{"formula": "CaAl2GaSi", "sg": "I4mm, no. 107", "xc": "r2SCAN meta-GGA", "remark": "without LO-TO splitting", "ω_max(Γ) [cm-1]": 350}
{"formula": "ZrW5N6", "sg": "P-3m1", "xc": "PET-OMAD-S (machine-learned potential)", "remark": "without LO-TO splitting", "ω_max(Γ) [cm-1]": 564}